{"formula": "Ra2NiSb2", "sg": "C2/m", "xc": "r2SCAN+rVV10", "mean Bader charge (Ra) [e]": 1.28, "mean Bader charge (Ni) [e]": -0.41, "mean Bader charge (Sb) [e]": -1.08}
{"formula": "Na2CeYS4", "sg": "P2/m", "xc": "r²SCAN", "mean Bader charge (Na) [e]": 0.87, "mean Bader charge (Ce) [e]": 1.87, "mean Bader charge (Y) [e]": 2.04, "mean Bader charge (S) [e]": -1.41}